| compound | space group | method | result |
|---|---|---|---|
| monoclinic ordered W0.5Mo0.5O3 | P21/c | DFT (r2SCAN) | Fröhlich polaron coupling constant αe of conduction-band electrons 2.21; large electron polaron binding energy 156.0 meV; phonon-renormalised electron mass (Fröhlich polaron) 1.117 mₑ; ε∞ (polaron model input) 5.44; average LO phonon energy 71 meV |
| tetragonal vanadium pentoxide | P4/n | DFT (r2SCAN) | Fröhlich polaron coupling constant αe of conduction-band electrons 2.75; large electron polaron binding energy 224.6 meV; phonon-renormalised electron mass (Fröhlich polaron) 3.799 mₑ; Fröhlich polaron coupling constant αh of valence-band holes 4.39; Eb of the large hole polaron 376.5 meV; hole large-polaron effective mass 15.278 mₑ |
| anatase TiO2 | I41/amd | DFT (r2SCAN) | Fröhlich polaron coupling constant αe of conduction-band electrons 1.51; large electron polaron binding energy 148.7 meV; phonon-renormalised electron mass (Fröhlich polaron) 0.930 mₑ; Fröhlich polaron coupling constant αh of valence-band holes 2.34; Eb of the large hole polaron 235.8 meV; hole large-polaron effective mass 2.842 mₑ |